Computed values

crystal  system  method  remark  length of the newly formed Y-S bond in the product [angstrom]
hydroxylated bixbyite Y2O3(111) (3.1 bridging OH nm⁻²)  reaction OH* + EtSH → SEt* + H2O (surface group's replacement), 1.94 nm² surface cell  r2SCAN+rVV10  the product isn't quite the equation's  3.02